{"compound": "ThPaSe4", "space_group": "#10", "method": "r2SCAN+D4", "largest atom-resolved magnetic moment [μ_B]": 0.97, "μ0M [T]": 0.00, "magnetic energy difference ΔE = E_other − EFM (lowest-energy other order) [meV per magnetic atom]": -177}
{"compound": "K3Sc3Po2Se4", "space_group": "C2/m", "method": "r²SCAN", "mean atomic volume [Å³ per atom]": 29.1}
{"compound": "IrPS", "space_group": "#198", "method": "HSE06", "mean atomic volume [Å³ per atom]": 14.9}
{"compound": "Hf3Pb2N2", "space_group": "#194", "method": "r²SCAN", "mean atomic volume [Å³ per atom]": 18.6}
{"compound": "ScNiRh2B", "space_group": "P4/mmm", "method": "r²SCAN", "mean atomic volume [Å³ per atom]": 13.0}
{"compound": "Na2ZrSnTe4", "space_group": "#13", "system": "(1 0 -1) surface, slab: large", "method": "the study of adsorption in HSE06 (starting from r2SCAN+rVV10's structures)", "CO adsorption energy (HSE06) [eV]": -0.63}
{"compound": "Mg2C3", "space_group": "#12", "method": "r2SCAN, averaged at 300 K, over all directions", "direction-averaged hole mass [m_0]": 1.24}
{"compound": "Na2TiS3", "space_group": "#12", "method": "r2SCAN+rVV10", "bulk modulus B [GPa]": 52}
{"compound": "ScRh6SiAs3", "space_group": "P-6m2", "method": "r²SCAN", "net magnetic moment μ [μB per atom]": 0.00}
{"compound": "Nb6I13F", "space_group": "#41", "method": "HSE06", "calculated direct gap Eg^dir [eV]": 0.99, "calculated fundamental gap including spin–orbit effects [eV]": 0.99}
{"compound": "LiVIr2", "space_group": "#225", "system": "(3 3 1) surface", "method": "r2SCAN+rVV10", "electron work function [eV]": 4.16}
{"compound": "Cu16Cd8Sn7TcTe24Se8", "space_group": "#8", "method": "r2SCAN+rVV10", "formation energy [eV/atom]": -0.26}
{"compound": "RuSn4Te2", "space_group": "#164", "method": "r²SCAN", "mean atomic volume [Å³ per atom]": 28.8}
{"compound": "Be6CdH12", "space_group": "#148", "method": "r2SCAN+rVV10", "remark": "or more", "smallest energy separation to the next band among states near the valence band maximum [eV]": 3.00, "energy separation to the next band at the valence band maximum [eV]": 3.00}
{"compound": "Mg2Cd3SiO4(PO4)2", "space_group": "#142", "method": "HSE06", "calculated band gap [eV]": 4.54}
{"compound": "Cu2Mg10Zn13Te24", "space_group": "#6", "method": "DD-r2SCANH with spin-orbit coupling", "calculated band gap [eV]": 2.34}